Al3FePd2 (P-3m1) by DFT (r2SCAN) => net magnetization 0.0 μ_B/atom
AlFe2O4 spinel by r2SCAN+U => net magnetization 0.0 μ_B/atom